Calculated properties

Formula	Symmetry	Theory	Result
RbAgI₂	P3̄m1	GGA-PBE	density ρ 4.790 g/cm^3; average nearest-neighbor distance 3.278 angstrom; lattice parameter a 4.682 angstrom; unit-cell edge length c 8.166 angstrom; ⟨d⟩ from the I site to its 3 NNs 3.151 angstrom
TiGeO₄	Cmmm	GGA-PBEsol	density ρ 5.165 g/cm^3; average nearest-neighbor distance 1.910 angstrom; lattice parameter a 6.393 angstrom; unit-cell edge length b 6.420 angstrom; unit-cell edge length c 2.890 angstrom; ⟨d⟩ from the Ge site to its 6 NNs 1.905 angstrom